Calculated properties

* GaAlAsBi [P3m1], on the lattice of GaAlAsSb: HSE06 calculated band gap 0.28 eV
* kesterite-type ZnCu2GeS4: PBE0-1/3 calculated minimum vertical band gap 3.391 eV [experiment: band gap 1.85 eV (kesterite, direct)]
* V3Te [#223]: PBEsol bulk modulus K 195 GPa
* hexagonal ZnTe [#186], +3.6% shear, axes [11-20] and [0001]: Stillinger-Weber (force field) strain energy 2.143 meV atom⁻¹, shear stress 0.679 GPa
* AlB2-type Zn2Sc, -2% biaxial strain parallel to (0001): PET-OMat-S (machine-learned potential) (remark: without LO-TO splitting) highest phonon wavenumber at q = 0 (without LO–TO splitting) 233 cm-1
* Sc2AgAl [P4/mmm]: AM05 DOS within ~0.2 eV of E_F 0.704 states/eV per atom, average Fermi velocity 3.044 10⁵ m/s
* Pb2Zn2SeSTe2 [Pm]: PET-MAD-S 1.6 (machine-learned potential) cell volume per atom 28.9 Å³/atom
* Cu2W2NbTa3 [#25]: HISS+SOC calculated band gap 0.00 eV